First-principles data

At the rev-vdW-DF2 level, H abstraction from adsorbed BH$_2$OC(CH$_3$)(CHC(CH$_3$)(O)), giving BHOC(CH$_3$)(CHC(CH$_3$)(O))* + H*, on Ru(10$\bar{1}$1) (remark: further bonds break past the saddle) shows a d$_{TS}$(B-H), breaking bond of 1.70 Å, an absolute value of the transition-state imaginary frequency, frozen slab of 248 cm-1, a q$_{Bader}$(ads) at the TS of -0.83 e and a ZPE correction to E$_a$,fwd of -0.06 eV.

At the DFT-LDA level, monoclinic (P21/c) Hf0.5Zr0.5O2 with Sr on 3.12% of the cation sites and compensating vacancies on 1.56% of the O sites (stress-free, one quasi-random Zr16Hf15SrO63 cell) (remark: not checked against measurements) shows a calculated band gap (counting any defect levels) of 3.69 eV.

At the B3LYP-D4/C-PCM level, the second transition state in the aqueous oxidation of the Si-Si bond of Si(OH)3-SiH2OH (a cluster model of silicon) by HO2⁻ (3 further explicit waters, etchant at 1 mol/L, multistep oxidation; at this point: Si-O forms and Si-O breaks) shows an interatomic distance r(Si-Si) for the bond to the departing group of 2.321 Å, an imaginary-mode frequency ν$_i$ (magnitude) of 91 cm-1, a length of the partially formed Si-O bond of 2.278 Å and a ∠(incoming group···central atom–leaving group) of 70 °.

At the HSE06 hybrid DFT level, polar orthorhombic (Pca21) HfO2 with Zr on 25% of the cation sites (stress-free, one quasi-random Hf24Zr8O64 cell) (remark: not checked against measurements) shows an average high-frequency dielectric constant ε$_∞$ of 4.49.

At the r2SCAN+rVV10 on rescaled r2SCAN geometries level, hydrogen in an interstitial position in Ti$_2$AlC (space group P6$_3$/mmc, No. 194) (another low-energy site, H coordinated by 3 Ti, 3 Al and 1 C, 2.07 Å from the nearest ideal Ti lattice site) (remark: not checked against measurements) shows a ΔE without ZPE vs. the lowest-energy r2SCAN site (H next to 1 Al and 3 Ti) of 0.17 eV.

According to ωB97M-V//ωB97X-D3(BJ), gaseous AlH(NCO)⁻ (anion of: hydrido(isocyanato)aluminium) has a ground-state spin multiplicity (2S + 1) of 1.

According to r2SCAN + one-dimensional multiphonon theory with HSE06 coupling, phosphorus on the silicon site in β-Si$_3$N$_4$ (net magnetization 0 μB (q = -1), 1 μB (q = -2)) (remark: it has rearranged away from the named sites; one charge is never the lowest (negative U); other routes probably dominate; such values missed their lab check badly, and real capture can be far faster) has a direct MPE hole capture cross section at room temperature (initial charge -2) of 3e-24 cm².

At the r2SCAN meta-GGA level, an unsupported 0.68-nm-thick nanosheet with (110) faces, made of WSi$_2$ (space group I4/mmm, No. 139) (3 atomic planes, ordered array of 5.6 O adatoms per nm² on the upper surface) shows a relaxed interlayer distance between layers 1 and 2 from the top of 2.274 Å and a relaxed interlayer distance between layers 2 and 3 from the top of 2.264 Å.

At the r2SCAN meta-GGA level, an In atom (neighbours O at 2.07, 2.13, 2.17, 2.26, 2.34 and 2.35 Å; nearest metal Ga at 2.96 Å; 4.66 Å from the defect) at an O vacancy (charge +1; the missing O was bonded to 4 Zn; nearest metals Zn at 1.8 Å, Zn at 1.9 Å, Zn at 2.0 Å, Zn at 3.0 Å and Zn at 3.3 Å) in In-Ga-Zn oxide (amorphous, 1:1:4 metal atomic ratio) (remark: not checked against measurements; a learned potential made the glass; it may ionize in a larger cell; this method's Ga and In couplings were 30 to 70% too small in two measured radicals; the isotropic part lacks core polarization; this form is never the stable one in HSE06) shows an isotropic hyperfine parameter a for In-115 of 152 MHz, a ¹¹⁵In hyperfine interaction along the principal axis of weakest coupling of 151 MHz, a principal hyperfine parameter A$_{ii}$ of ¹¹⁵In (second largest in magnitude) of 151 MHz and a principal value of A(¹¹⁵In) with the largest magnitude of 154 MHz.

At the r2SCAN meta-GGA level, an O atom (bonded to 4 In; 2.66 Å from the defect) at interstitial H (charge -1; as a hydroxyl; nearest metals In at 2.3 Å, In at 2.4 Å, In at 2.4 Å, In at 2.8 Å and In at 2.9 Å) in In-Ga-Zn oxide (amorphous, 3:1:2 metal atomic ratio) (remark: not checked against measurements; a learned potential made the glass; it may ionize in a larger cell; metals trap two of the electrons, and in HSE06 such forms are almost never as stable as charge +1; without the cell's charged background, about 0.2 eV higher per unit of positive charge; with the core hole its sign may differ) shows an initial-state O 1s core-level binding energy shift relative to the O average in the defect-free film of -0.17 eV and an initial-state chemical shift of the O 1s XPS binding energy from the same atom's defect-free value of -0.03 eV.

At the r2SCAN meta-GGA level, an In atom (bonded to 4 O at 2.04 to 2.10 Å) in low-density a-InGaZnO$_4$ (ρ = 5.24 g/cm³) (defect-free, melt-quenched sample 8) (remark: such values missed their lab check, which had only other elements; a learned potential made the glass) shows a ¹¹⁵In quadrupole coupling C_Q (eQV_zz/h) of -204 MHz and a η$_Q$ of 0.79.

According to r2SCAN (VASP), Pb_Ag at the (111) intrinsic stacking fault in Ag (space group Fm$\bar{3}$m, No. 225) (relative to the bulk site) (remark: not checked against measurements) has a relative energy of the site with local hexagonal stacking at a distance of 1.2 Å from the middle of the fault of -0.035 eV, a site energy at 3.6 Å from the fault center (cubic stacking) of -0.010 eV, a site energy at 5.9 Å from the fault center (cubic stacking) of -0.001 eV and a site energy at 10.7 Å from the fault center (cubic stacking) of -0.001 eV.

At the transition-state theory on optB88-vdW//r2SCAN+rVV10 level, the reaction Ge2H6 → GeH3* + GeH3* on germanium (100) surface, 2×1 dimer reconstruction, with one hydrogen atom on each dimer atom (1.28 nm² surface unit cell, gas-phase pressure of 10 Pa) (remark: r2SCAN+rVV10 missed its lab check on sticking probabilities; with estimated vibrations) shows a log10 of the net turnover frequency in s⁻¹ at 150 °C, neglecting competing reactions of -21.5, a log10 of the net turnover frequency in s⁻¹ at 250 °C, neglecting competing reactions of -17.3, a log10 of the net turnover frequency in s⁻¹ at 350 °C, neglecting competing reactions of -14.4 and a log10 of the net turnover frequency in s⁻¹ at 450 °C, neglecting competing reactions of -12.3.

According to rev-vdW-DF2, CH3Br adsorbed on Si-terminated NbSi2(10-12) (remark: this method missed its lab check) has an adsorption energy ΔE$_{ads}$ (exothermic negative) of -0.51 eV and a formation energy (gas-phase references: CH$_4$, HBr, H$_2$) of 0.25 eV.

According to r2SCAN+rVV10, the reaction O-H* + SiMe3(OMe) → O-SiMe2(OMe)* + CH4 (first ligand exchange) on non-crystalline SiO$_2$ with 4.1 surface OH per nm² (1.45 nm² surface cell) (remark: one patch of a glass that a learned potential made; the reference surface relaxed to a lower form) has a transition-state Bader charge of the reacting O atom of -1.53 e, a transition-state Bader charge of the reacting H atom of 0.32 e, a transition-state Bader charge of the reacting Si atom of 3.02 e and a transition-state Bader charge of the reacting C atom of -0.64 e.

According to r2SCAN with HSE06 band edges, manganese in an interstitial position in ZrO$_2$ (space group Pca2$_1$, No. 29) (remark: a lower state may be missing; the carriers may be the host's own; a charge may not be stable; a further charge may be stable) has a q$_{min}$ (lowest stable charge state) of -3 e.

At the r2SCAN-D4//ωB97X-D3(BJ) level, gaseous GeMe2Br2 (name: dibromodimethylgermane) (remark: not checked against measurements) shows a first vertical ionization energy of 9.54 eV, an IE_ad of 9.35 eV, an AEA of 1.05 eV and an anion VDE of 2.65 eV.

According to r2SCAN+rVV10 on r2SCAN geometries, sodium interstitial in amorphous CaMgSi$_2$O$_6$ (charge state +1, averaged over cells) (remark: not checked against measurements; a learned potential made the glass) has a barrier to diffuse 10 Å from its lowest-energy site of 1.87 eV.

At the transition-state theory on PBE0-D3(BJ) level, the gas-phase reaction Y(OEt)3 → Y(OH)(OEt)2 + C2H4 (remark: not checked against measurements) shows a log10 of the high-pressure-limit unimolecular rate constant k∞ in s⁻¹ at 200 °C of -17.1, a log10 of the high-pressure-limit unimolecular rate constant k∞ in s⁻¹ at 300 °C of -11.8 and a log10 of the high-pressure-limit unimolecular rate constant k∞ in s⁻¹ at 400 °C of -8.0.

At the ωB97X-D3(BJ) level, the homogeneous gas-phase Ta((CH$_3$)$_3$CN)(N(CH$_3$)$_2$)3 + CH$_3$OH reaction producing Ta((CH$_3$)$_3$CNH)(N(CH$_3$)$_2$)3(CH$_3$O) shows a molar reaction entropy Δ$_r$S at T = 298 K and p = 1 bar of -168.2 J/(mol K) and a ΔZPVE from reactants to products of 7.0 kJ mol⁻¹.

According to TASK, a Si dangling bond (backed by three C) near the interface of SiO2 on 4H-SiC(1-100) (0.3 Å into the 4H-SiC from interface 1) (remark: one site in one model; the same calculation in HSE06 failed its lab check) has an effective correlation energy U_eff at charge state 0 of 1.55 eV.

According to rev-vdW-DF2, Ni_6 cluster on the clean α-Al$_2$O$_3$(0001) surface (most stable structure located, not reacted with the substrate) (remark: the same calculation in r2SCAN+rVV10 missed its lab check; the flat form isn't level) has an island binding energy per atom with respect to well-separated adatoms (> 0 if bound) of 1.63 eV, a binding energy of one atom to the rest of the adsorbed cluster, relative to an isolated adatom (positive if bound) of 2.24 eV, an energy per atom above the bulk-metal reference of 1.48 eV, a fragmentation energy into adsorbed clusters of 4 and 2 atoms of 2.20 eV and a fragmentation energy into adsorbed clusters of 3 and 3 atoms of 2.73 eV.

According to rev-vdW-DF2, an ordered monolayer of the carboxylic acid C11H5F17O2 (R-COOH → RCOO* + H*, R = 1H,1H,2H,2H-perfluorodecyl, H* on a surface anion) on bare (111) surface of Cu$_2$O (3.23 molecules/nm², 1 per cell) (remark: this kind of calculation missed its lab check; such changes were mostly too negative; a non-stoichiometric surface may be more stable; includes a rearrangement of the surface) has a work function change upon coating (vacuum level shift, no band bending) of 0.53 eV.

According to r2SCAN-D4//ωB97X-D3(BJ), the gas-phase dissociative electron attachment e⁻ + GeF4(NH3) → GeF3(NH3)⁻ (as loosely held pieces) + F (remark: not checked against measurements) has a 0 K thermochemical threshold energy of 1.99 eV.

At the r2SCAN meta-GGA level, the [1$\bar{1}$0] symmetric tilt boundary Σ11(332) in BCC tungsten (remark: not checked against measurements) shows an ideal work of separation of 5.22 J/m².

According to r2SCAN+rVV10, the reaction O-H* + Hf(MeCp)2Me2 → O-Hf(MeCp)2Me* + CH4 (Hf(MeCp)2Me2 = dimethylbis(methylcyclopentadienyl)hafnium) at a full inhibitor layer of bis(dimethylamino)dimethylsilane (bound by SiMe2(NMe2)2 + H* → SiC4H12N* + C2H7N; 1.7 per nm²) on non-crystalline HfO$_2$ with 6.7 surface OH groups per square nanometer (1.19 nm² supercell) (remark: one patch of a glass that a learned potential made) has a d(H–C) of the reacting pair at the TS of 1.40 Å, a d(Hf–O) of the reacting pair at the TS of 2.32 Å, a d(O–H) of the reacting pair at the TS of 1.19 Å and a d(Hf–C) of the reacting pair at the TS of 2.55 Å.

At the HSE06 hybrid DFT level, ZrO$_2$ with the monoclinic P21/c structure and dual cation substitution by Ga (3.12%) and Ta (3.12%) (σ = 0, single SQS configuration, Zr$_{30}$GaTaO$_{64}$) (remark: not checked against measurements) shows a calculated band gap (counting any defect levels) of 5.19 eV.

According to r2SCAN+rVV10, one Cu atom on a free-standing GaS monolayer missing one S atom from its upper face (remark: this method missed its lab check) has a binding energy at the most stable site, relative to the free atom (positive = bound) of 3.12 eV, a relative energy of the permeation transition state (reference: isolated atom) of -1.30 eV, a ΔE at the most stable site vs. bulk Cu of 1.01 eV, a transition-state energy for passing through the sheet, relative to bulk Cu of 2.83 eV, a ΔE at the most stable site, relative to an adatom on the defect-free sheet of -2.10 eV and an energy at the top of the pass-through path measured from the adatom state on the pristine monolayer of -0.28 eV.

According to r2SCAN-D4/SMD//B3LYP-D4, the aqueous cleavage of the Ge-H bond of GeH(SiH3)(OH)-H (a cluster model of SiGe) by OH⁻ (3 further explicit waters, etchant at 1 mol/L, associative path) (remark: this method missed its lab check) has a ΔG(separated reactants → reactant complex) at 25 °C of 5.5 kJ mol⁻¹, a Gibbs free energy difference ΔG at 25 °C of transition state 1 (Ge-O formation accompanied by H transfer) with respect to the sum of the isolated reactants of 33.4 kJ mol⁻¹, a G(first intermediate, adduct) − G(separated reactants) at 25 °C of 29.6 kJ mol⁻¹, a ΔG of the second intermediate vs. separated reactants (bond broken, new group bound to the center, 25 °C) of 75.4 kJ mol⁻¹, a ΔG(TS3, H transfer) vs. separated reactants at 25 °C of 74.7 kJ mol⁻¹ and a Gibbs energy ΔG of the post-reactive complex relative to the reactants at infinite separation (25 °C) of -1.8 kJ mol⁻¹.

According to r2SCAN + T-matrix and Boltzmann transport, nitrogen on the oxygen site in monoclinic Ga$_2$O$_3$ (1×10²⁰ cm⁻³ defects of charge -1 on threefold O sites shared by two Ga-centered tetrahedra, ignoring phonon scattering by free carriers, mean over all directions) (remark: this method missed its lab check on dopants that give free carriers; the defect's scattering is probably a little low; probably a little high, from the phonon mesh) has a relative decrease in lattice thermal conductivity κ$_L$ at room temperature of 3.4 % and an extra thermal resistivity at room temperature of 1.9 m K/kW.

At the optB88-vdW//rev-vdW-DF2 level, CO on CoSi$_2$(110) with mixed Co/Si termination (surface cell area 1.21 nm²) (remark: not checked against measurements; a forced packing, past saturation) shows an average adsorption energy per adsorbate at a coverage of 11.5 nm⁻² (negative if bound) of -1.04 eV.

According to r2SCAN-D4//PBE0-D3(BJ), the gas-phase reaction Lu(OEt)3 → Lu(OEt)2 + OEt (remark: not checked against measurements) has a bond dissociation enthalpy (BDE) at 298 K of 419.5 kJ mol⁻¹.